{"compound": "Ba2Sb2O7", "space_group": "#74", "method": "r²SCAN", "enthalpy of formation [eV per atom]": -2.24}
{"compound": "LaAuGaAl2", "space_group": "#44", "method": "GGA-PBEsol", "enthalpy of formation [eV per atom]": -0.67}